Q: What does r2SCAN+rVV10 give for Cs2MnVSe4 (No. 70)?
A: The abs(C_Q) for Mn is 26.6 MHz, the Mn NQR frequency ν_NQR (highest line) is 7.96 MHz, the EFG V_zz (V) is -6.93 ×10²¹ V/m², the EFG asymmetry parameter η at the V site is 0.02, the abs(C_Q) for V is 8.71 MHz and the V NQR frequency ν_NQR (highest line) is 1.87 MHz.

Q: What does DFT-r2SCAN give for TbTiGe (I4/mmm)?
A: The abs(C_Q) for Ge is 1.78 MHz and the Ge NQR frequency ν_NQR (highest line) is 0.296 MHz.

Task: estimate the r2SCAN+rVV10 result for HgSn3SbAs (P21/m).
Answer: abs(C_Q) for As 13.2 MHz and As NQR frequency ν_NQR (highest line) 7.06 MHz

Task: estimate the DFT-r2SCAN result for Zr2Ru5AlSi2 (No. 127).
Answer: abs(C_Q) for Al 3.41 MHz, Al NQR frequency ν_NQR (highest line) 1.02 MHz, EFG V_zz (Si) 0.63 ×10²¹ V/m² and EFG asymmetry parameter η at the Si site 0.04

Q: What does r2SCAN+rVV10 give for C12H22IPSi (No. 4)?
A: The abs(C_Q) for I is 43.9 MHz and the I NQR frequency ν_NQR (highest line) is 13.0 MHz.

Q: What does r2SCAN+rVV10 give for CuIn4AlSe8 (P-42m)?
A: The abs(C_Q) for In is 133 MHz, the In NQR frequency ν_NQR (highest line) is 20.4 MHz, the EFG V_zz (Al) is 0.63 ×10²¹ V/m², the EFG asymmetry parameter η at the Al site is 0.00, the abs(C_Q) for Al is 2.25 MHz and the Al NQR frequency ν_NQR (highest line) is 0.674 MHz.

Task: estimate the DFT-r2SCAN result for TiGe (No. 62).
Answer: abs(C_Q) for Ge 26.4 MHz and Ge NQR frequency ν_NQR (highest line) 4.07 MHz

Q: What does r2SCAN+rVV10 give for Ba2SrBi2 (No. 127)?
A: The abs(C_Q) for Sr is 103 MHz, the Sr NQR frequency ν_NQR (highest line) is 17.1 MHz, the EFG V_zz (Bi) is -24.6 ×10²¹ V/m², the EFG asymmetry parameter η at the Bi site is 0.07, the abs(C_Q) for Bi is 251 MHz and the Bi NQR frequency ν_NQR (highest line) is 41.9 MHz.